Calculated properties

Crystal	Space group	Method	Result
Y3Cu2Ga (0001)	P-3m1, trigonal	r²SCAN+rVV10	workfunction 3.02 eV
VCr2AlB4	Pmmm, orthorhombic	PBEsol	theoretical band-gap energy 0.00 eV
Rh2Be2Zn	I4/mmm	r2SCAN	enthalpy of formation -0.54 eV per atom
WPd7 (111)	Fm-3m, cubic	r2SCAN	surface energy per unit area 1.58 J/m^2